First-principles data

[transition-state theory on rev-vdW-DF2//r2SCAN+rVV10] wurtzite-type CoO(0001) surface with a bridging OH coverage of 5.7 nm⁻² (model of the native oxide of Co), H2 adsorbed, 1.40 nm² surface unit cell, gas-phase pressure of 10 Pa (remark: not checked against measurements; this method nearly closes the oxide's gap): log10 θeq of the intact molecule at 250 °C, neglecting reactions = -8.2
[harmonic transition-state theory on r2SCAN+rVV10//rev-vdW-DF2] the reaction CH3OH* → CH2OH* + H* on Ru(0001) precovered with 1.3 (EtCp) per nm², 1.59 nm² cell (remark: the same calculation in rev-vdW-DF2 missed its lab check on clean surfaces' barriers): decadic logarithm of the forward rate coefficient in s⁻¹ at 200 °C = 5.6, decadic logarithm of the forward rate coefficient in s⁻¹ at 300 °C = 6.7, decadic logarithm of the forward rate coefficient in s⁻¹ at 400 °C = 7.5, log10 of the reverse rate constant in s⁻¹ at 300 °C, per site at unit coverages = 3.4
[r2SCAN molecular dynamics] Si(100)-(2×1):H surface (initially one H per dimer atom) with HF added at a coverage of 1.7 nm⁻², recoil ejection of SiF2 from the surface, SiF2 with 2 Si-Si bonds to the surface given a translational kick straight out along the normal, its Si starting 1.38 Å under the highest atom, in a 1.18 nm² cell at 0 K (remark: not checked against measurements): kinetic energy left in the outward centre-of-mass motion of SiF2 once free of the surface, estimated for a recoil of 5.86 eV = 0.14 eV, kinetic energy left in the outward centre-of-mass motion of SiF2 once free of the surface, estimated for a recoil of 6.757 eV = 1.52 eV
[r2SCAN] InGaZnO4 in the amorphous phase, Ga atom (bonded to 4 O; 3.05 Å from the defect) at an O vacancy holding one H (charge -1; as H on metal; the missing O was bonded to 3 In and 1 Ga; nearest metals Ga at 2.0 Å, Ga at 2.2 Å, In at 2.3 Å, In at 2.3 Å and In at 2.9 Å) (remark: not checked against measurements; a learned potential made the glass; metals trap two of the electrons, and in HSE06 such forms are almost never as stable as charge +1; includes a lasting rearrangement of the glass; without the cell's charged background, about 0.2 eV higher per unit of positive charge; with the core hole its sign may differ): initial-state ΔBE(Ga 1s) vs. the Ga mean in the defect-free film = -0.17 eV, ΔEB(Ga 1s, initial state) with respect to the same site in the defect-free cell = -0.25 eV
[r2SCAN] RhSe2 (Pnma), r2SCAN structure, axes b < c < a (remark: it has a gap, or nearly one, in some functional, so may be no metal): specific Sharvin conductance, (001) plane = 0.0543 ×10¹⁵ S/m², specific Sharvin conductance, (100) plane = 0.0582 ×10¹⁵ S/m², specific Sharvin conductance, (010) plane = 0.0475 ×10¹⁵ S/m², specific Sharvin conductance, (110) plane = 0.0477 ×10¹⁵ S/m², specific Sharvin conductance, (101) plane = 0.0548 ×10¹⁵ S/m², specific Sharvin conductance, (011) plane = 0.0469 ×10¹⁵ S/m²
[r2SCAN] In-Ga-Zn oxide (amorphous, 3:1:1 metal atomic ratio), In atom (bonded to 6 O at 2.02 to 2.47 Å), non-defective cell, melt-quench realization 1 (remark: such values missed their lab check, which had only other elements; a learned potential made the glass): quadrupole coupling constant C_Q of ¹¹⁵In = -409 MHz, asymmetry parameter of the nuclear quadrupole interaction = 0.37
[PBEsol] a 4-atom Ta cluster on bare MgO(100), lowest form found, unreacted with the surface (remark: the same calculation in r2SCAN+rVV10 missed its lab check): energy released per atom when isolated adatoms aggregate into the cluster (positive if exothermic) = 3.51 eV, binding energy of one atom to the rest of the adsorbed cluster, relative to an isolated adatom (positive if bound) = 5.83 eV, E_form per atom (vs. bulk metal) = 3.21 eV, average binding energy per atom of the supported cluster, free-atom reference (positive = bound) = 5.72 eV, E_frag (2 + 2 atoms, fragments adsorbed) = 5.00 eV
[HSE06] oxygen-vacancy–chlorine complex near the interface of an amorphous SiO2 film on amorphous InGaZnO4, z = 0.7 Å into amorphous InGaZnO4, with z = 0 at interface 2 (remark: one site in one model; a lower structure may be missing; not checked against measurements): binding energy Eb referenced to an isolated Cl atom, positive for a bound state, for the Fermi level at the valence band maximum of amorphous InGaZnO4 = -0.34 eV, detachment energy of chlorine as a free atom when the Fermi level lies at midgap of amorphous InGaZnO4 = 0.97 eV, Eb(Cl) at EF = EC of a-InGaZnO4 (vs. free Cl atom, Eb > 0 means bound) = 2.28 eV
[PBEsol] amorphous SiO2 with a surface OH density of 4.1 nm⁻², band of the Si-O stretch of OH bonded to Si (mixed with the motion of the slab's own bonds; bend of OH bonded to Si; one mode per cell) at the reacting site after the step O-H* + Si2Cl6 → O-Si(SiCl3)Cl2* + HCl (SiCl3 = trichlorosilyl), A_cell = 1.5 nm² (remark: such values missed their lab check in r2SCAN+rVV10; one small patch, and a learned potential made the glass; the product may have lower forms; less sure, as it couples to atoms that were held): harmonic frequency = 934 cm^-1
[RPBE//rev-vdW-DF2] NiSi(1 1 1) (#62), outer planes as cut: Ni/Si/Ni/Ni at depths of 0.0/0.2/1.0/1.2 Å, axes: 5.2 × 3.4 × 5.6 Å (remark: not checked against measurements; the surface reconstructs far from this termination): surface energy per unit area (at mid-range chemical potentials) = 2.05 J/m2
[ωB97M-V//ωB97X-D3(BJ)] the gas-phase dissociation AlH3(PMe3)⁺ (in loosely held pieces) → AlH2(PMe3)⁺ + H (remark: not checked against measurements): dissociation energy at 0 K = 0.97 eV
[r2SCAN] monoclinic HfO2, Rh(Hf), ground-state configuration in each charge state (remark: the spin is unsure; not checked against measurements): relaxation volume in charge state +1 with the Fermi level at the valence band maximum = -3.3 Å³, relaxation volume of the defect with charge +1, electron chemical potential at the CBM = -2.5 Å³
[HSE06 on r2SCAN geometries] In-Ga-Zn oxide (amorphous, 1:2:1 metal atomic ratio), Ga atom (bonded to 4 O; 3.17 Å from the defect) at an O vacancy holding two H (charge +2; as one H on metal and a hydroxyl; the missing O was bonded to 2 In, 1 Ga and 1 Zn; nearest metals Zn at 2.0 Å, Ga at 2.1 Å, In at 2.5 Å, In at 2.9 Å and Ga at 3.2 Å) (remark: such values missed their lab check; a learned potential made the glass): C_Q(⁷¹Ga) = -22.2 MHz
[PBE0-D3(BJ)//ωB97X-D3(BJ)] gaseous SiH3(Me-amd), name: (N,N'-dimethylacetamidinato)silane (remark: not checked against measurements; the ion is at best metastable): vertical photodetachment energy of the anion = 0.78 eV
[RPBE//r2SCAN+rVV10] bare W(110), reaction C4H10N* → C4H9* + HN* at a full inhibitor layer of butylamine (bound by BuNH2 → C4H10N* + ½ H2; 6.1 per nm²), 1.48 nm² cell (remark: r2SCAN+rVV10 missed its lab check on layers' densities and losses): barrier height = 1.38 eV
[a collision-limit estimate on ωB97M(2)//PBE0-D3(BJ)] gas-phase reaction SeMe(NiPr2) → SeMe + NiPr2 (remark: not checked against measurements): upper-bound log10 k(p→∞) at 200 °C, with k in s⁻¹ = -2.9, upper-bound log10 k(p→∞) at 300 °C, with k in s⁻¹ = 1.0, upper-bound log10 k(p→∞) at 400 °C, with k in s⁻¹ = 3.7
[PBEsol] wurtzite GaN alloyed with Be and Ti at 4.17% and 4.17% of the cation sites, respectively, unstressed, disorder represented by a single Ga44Be2Ti2N48 quasirandom cell (remark: the same calculation in r2SCAN+rVV10 missed its lab check): high-frequency dielectric constant perpendicular to the c axis = 5.96, out-of-plane optical dielectric constant (parallel to c) = 6.18
[HSE06 (relaxed in HSE06)] Cl on O's site in amorphous In-Ga-Zn oxide (In:Ga:Zn = 1:3:2), at an O site originally bonded to Ga at 1.82 Å, Ga at 1.88 Å, Zn at 1.94 Å, Fermi level at the conduction band minimum, against ½Cl2 and ½O2 (remark: a learned potential made the glass; not checked against measurements; one site in one model; the ion has left its site, so it's more like an interstitial near a neutral vacancy): E_f (q = -1) = 2.91 eV
[ωB97M-V//ωB97X-D3(BJ)] gas-phase reaction Mo(CO)5 + Si(OH)(NH2)3 → MoH(OSi(NH2)3)(CO)5, second reactant: a molecular model of a silanol on nitride; surface modeled: silicon nitride: Eckart tunneling coefficient of the highest-lying transition state at 100 °C = 2.6, Eckart tunneling coefficient of the highest-lying transition state at 200 °C = 1.8, Eckart tunneling coefficient of the highest-lying transition state at 300 °C = 1.5, Eckart tunneling coefficient of the highest-lying transition state at 400 °C = 1.3
[PBE0-D3(BJ)/SMD//B3LYP-D4] aqueous-phase scission of the Si-O linkage by HF2⁻ in the Si(CH3)2(OH)-OSiH3 cluster representing an organosilicate low-κ dielectric, 3 additional explicit water molecules, 1 M etchant, associative mechanism (remark: this method missed its lab check): ΔG‡ at 25 °C (maximum rise in G from the reactants or any prior minimum) = 74.8 kJ/mol, log10(k_Eyring/s⁻¹) per bond at 25 °C with 1 mol/L etchant = -0.3
[scalar-relativistic r2SCAN] two-atom system of uncharged Sc and Tc in free space, lowest electronic state found, relative to the separated-atom limit (remark: not checked against measurements): interatomic potential energy U(r) at r = 0.25 Å = 9419.5 eV, interatomic potential energy U(r) at r = 0.3 Å = 6270.7 eV, interatomic potential energy U(r) at r = 0.35 Å = 4245.1 eV, interatomic potential energy U(r) at r = 0.4 Å = 2944.4 eV, interatomic potential energy U(r) at r = 0.45 Å = 2114.8 eV, interatomic potential energy U(r) at r = 0.5 Å = 1556.4 eV
[RPBE//rev-vdW-DF2] CNC(CH3)NC* → CNC(CH2)NC* + H* on Rh(111) (remark: not checked against measurements): reaction energy with each species adsorbed separately = 0.88 eV
[r2SCAN] In-doped Σ3 (112)[1-10] symmetric tilt grain boundary in bcc Mo, energetically preferred site, 0.73 nm² of boundary area per solute atom: shortest In-Mo distance from the solute = 2.80 Å, QTAIM charge of the In solute = -0.09 e, In solute Voronoi volume = 17.1 Å³
[ωB97X-D3(BJ)] gaseous TiCpBr, name: bromo(cyclopentadienyl)titanium: shortest Ti–C bond length (central atom to ligand) = 2.316 Å, maximum Ti–C distance (central atom to ligand) = 2.376 Å, Ti–Br separation = 2.424 Å, Br–Ti–Cp(centroid) angle = 179 °
[LC-ωPBE-D3(BJ)/SMD//B3LYP-D4] aqueous reaction with reactants HF and Si(NH2)3(CH2SiH3) and products SiH3(CH3) and SiF(NH2)3, 1 mol dm⁻³ in pure water, undissociated forms, no explicit solvent (remark: checked against only a few measurements; the continuum hydrates HF too weakly): ΔG at 25 °C = -141.3 kJ/mol
[HSE06 on r2SCAN+rVV10 geometries] P42/nmc-phase Hf0.5Zr0.5O2 whose cation sites are 6.25% Y and whose O sites are 1.56% vacant, the vacancies compensating the dopant, Hf15Zr15Y2O63 SQS supercell, one configuration, matched to the polar phase's (111) plane at -3% biaxial strain, own lowest-energy orientation (remark: not checked against measurements; the tetragonal cell is distorted, and is tetragonal only on average): energy of the highest filled state with respect to the polar Pca2_1 film's, with the anions as the alignment reference = -0.07 eV, conduction band edge relative to that of the polar Pca21 film, with levels aligned at the anions = 0.52 eV
[r2SCAN] interstitial O2 in amorphous Ga-Zn-O (Ga:Zn = 2:1), site: beside a void, form at q = 0: triplet O2, metal bonds: none on either O, EC − EF = 0 eV, reference: O2(g) (remark: a learned potential made the glass; not checked against measurements, and a related check on crystals missed; without dispersion; one site in one model): E_f (q = 0) = -0.09 eV, E_f (q = -1) = -0.70 eV, E_f (q = -2) = -0.97 eV
[PBEsol ΔSCF on r2SCAN+rVV10 geometries] clean (110) surface of NiAl, C atom (bonded to 3 H and N; C-N 1.44 Å) of intact adsorbed Al(NMe2)3, surface concentration Γ = 1.08 nm⁻² (remark: its lab check passed, but had no case like this; the hole is probably overscreened in this small cell): BE(C 1s) relative to the Fermi edge with single-line experimental calibration = 285.01 eV
[RPBE//r2SCAN+rVV10] hydrogen-terminated (100) surface of Si0.5Ge0.5 in the 2×1 reconstruction, each dimer atom singly capped, following adsorption of 19.6 oxygen atoms per square nanometer, reaction 1/2 O2(g) → O(surface), A = 1.23 nm² per surface cell (remark: r2SCAN+rVV10 missed its lab check on metals; a rebuilt layer, which a real surface needn't reach; one random arrangement of the alloy): coverage-averaged reaction energy, 0 → this coverage = -3.16 eV, mean energy of reaction for raising the coverage from 13.1 per nm² to this value = -2.90 eV
[LAK + Boltzmann transport with a constant mean free path] HfCuSiAs (#129), r2SCAN-relaxed structure (remark: the same calculation in r2SCAN missed its lab check; a component's sign depends on the scattering that is assumed; so anisotropic that a polycrystal's value can lie far from the mean): low-field Hall coefficient R0 for H ∥ a at T = 295 K = -8.98 ×10⁻¹⁰ m³/C, ordinary Hall coefficient R0 in the low-field limit (T = 295 K, H ∥ c, negative for electrons) = -0.335 ×10⁻¹⁰ m³/C, 295 K ordinary Hall coeff. (low field, avg. over directions, − for electrons, + for holes) = -6.10 ×10⁻¹⁰ m³/C
[r2SCAN] Zn at the Σ5 (210)[001] symmetric tilt grain boundary in fcc Cu, substitutional at Cu site, 1.17 solute atoms/nm²: smallest distance between an zinc atom and any copper atom = 2.62 Å, QTAIM (Bader) atomic charge of the Zn solute = 0.27 e, increase in normal expansion over the pure, solute-free grain boundary = 0.03 Å
[HSE06 on r2SCAN geometries] amorphous In-Ga-Zn oxide (In:Ga:Zn = 4:2:3), O atom (bonded to 3 In and 1 Zn at 2.04 to 2.23 Å), defect-free, quenched sample 6 (remark: such values missed their lab check; a learned potential made the glass): ¹⁷O quadrupolar coupling constant C_Q = -1.33 MHz